Task: estimate the r²SCAN result for a Ga atom (bonded to 5 O; 3.39 Å from the defect) at an O vacancy holding one H (charge +1; as H on metal; the missing O was bonded to 3 In; nearest metals In at 1.9 Å, In at 2.2 Å, In at 2.3 Å, Ga at 2.9 Å and Ga at 3.5 Å) in amorphous InGaZnO4 (cooled at 3 K/ps) (remark: such values missed their lab check; a learned potential made the glass).
Answer: quadrupole coupling C_Q of ⁷¹Ga 8.7 MHz and field-gradient asymmetry η 0.80